We ran r2SCAN meta-GGA on Ra2ZrTaO6 (P63/mmc) and found that its atomic volume is 15.2 A^3/atom. We ran r2SCAN meta-GGA on Zr<sub>12</sub>Ge<sub>2</sub>N<sub>4</sub>PoTe (Pmm2, orthorhombic) and found that its atomic volume is 17.8 A^3/atom. When TlInTeO<sub>6</sub> (P-42<sub>1</sub>m, tetragonal) is calculated with r²SCAN+rVV10, the atomic volume is 12.8 A^3/atom. When Zr3Re5Os (R-3) is calculated with r2SCAN meta-GGA, the atomic volume is 17.2 A^3/atom. We ran r2SCAN meta-GGA on ScHf<sub>3</sub>N<sub>5</sub> (Cm, monoclinic) and found that its atomic volume is 12.8 A^3/atom. We ran r2SCAN meta-GGA on Mo2GeB2 (Pmmn) and found that its atomic volume is 11.2 A^3/atom. We ran r2SCAN meta-GGA on Ti10O19 (P-1) and found that its atomic volume is 10.4 A^3/atom. When Ba<sub>4</sub>Ga<sub>2</sub>TiTeO<sub>12</sub> (C2/m, monoclinic) is calculated with r2SCAN meta-GGA, the atomic volume is 13.0 A^3/atom.